crystal & symmetry & system & method & metastable charge-state transition level (-/2-) referenced to the VBM [eV] & metastable charge-state transition level (-/2-) under the CBM [eV] \\
\hline
monoclinic hafnium dioxide & P2_1/c & hafnium–oxygen divacancy & HSE06 & 1.46 & 4.22 \\